Calculated properties

Within DFT-PBEsol, Ta$_{5}$HfC$_{3}$Si$_{3}$ in Cm, monoclinic (-1% biaxial strain in the (001) plane) is found to have a computed E$_{g}$ of 0.0 eV. SiC in P6$_{3}$/mmc, hexagonal was studied in DFT-PBE, where its E$_{f}$ equals 0.5 eV/atom. When SiC (β, cubic, F-43m) is measured, the formation enthalpy is -65.3 kJ/mol (298 K).